Crystal	Space group	System	Theory	Remark	Result	observed
rock-salt barium telluride	Fm$\bar{3}$m, No. 225	+1% biaxial strain in the (001) plane	GGA-PBEsol	-	bulk elastic modulus 30 GPa	BaTe (Fm-3m): bulk modulus = 29.4 GPa (high-pressure x-ray diffraction)
CsCl-type rhodium aluminide	-	-	GGA-PBEsol	without LO-TO splitting	top zone-centre optical mode 290 1/cm	-
Sc$_{6}$InSnC$_{2}$	Fm$\bar{3}$m, No. 225	-	PET-OMAD-S (machine-learned potential)	-	average volume per atom 18.1 A^3/atom	-
In$_{2}$GaN$_{3}$	P$\bar{3}$m1, No. 164	-	MACE-MPA-0 (machine-learned potential)	without LO-TO splitting	top zone-centre optical mode 526 1/cm	-